DFT results

2H-CSi, biaxially strained by +1.6% in the (0001) plane
functional: revPBE+D3(BJ)
calculated direct band gap: 3.817 eV
expt.: unstrained CSi (3C, F-43m): smallest direct gap = 6.0 eV (298 K)